Simulation summary

trigonal TlGaAg2O4 (space group #164) by PET-MAD-S 1.6 (machine-learned potential) (remark: without LO-TO splitting) → highest phonon wavenumber at q = 0 (without LO–TO splitting) 634 cm-1
orthorhombic Nb2WCN2 (space group #38) by PET-OMat-S (machine-learned potential) (remark: without LO-TO splitting) → highest phonon wavenumber at q = 0 (without LO–TO splitting) 634 cm-1
tetragonal ZnPt2Sc (space group #139), uniaxial strain ε = -1.5% along [100] by GGA-PBEsol (remark: without LO-TO splitting) → highest phonon wavenumber at q = 0 (without LO–TO splitting) 274 cm-1
cubic RhLaLiSb (space group #216) by optB88-vdW (remark: without LO-TO splitting) → highest phonon wavenumber at q = 0 (without LO–TO splitting) 292 cm-1
cubic CuRu2Ta (space group #225) by BEEF-vdW (remark: without LO-TO splitting) → highest phonon wavenumber at q = 0 (without LO–TO splitting) 191 cm-1
tetragonal GaInCa2N2 (space group #99), at p = 3 GPa by GGA-PBEsol (remark: without LO-TO splitting) → highest phonon wavenumber at q = 0 (without LO–TO splitting) 706 cm-1
InAl4PAs4 (space group R3m), -1.5% uniaxial strain along [0001] by GGA-PBEsol (remark: without LO-TO splitting) → highest phonon wavenumber at q = 0 (without LO–TO splitting) 434 cm-1
monoclinic Hg2MgS3 (space group #9) by GGA-PBEsol (remark: without LO-TO splitting) → highest phonon wavenumber at q = 0 (without LO–TO splitting) 344 cm-1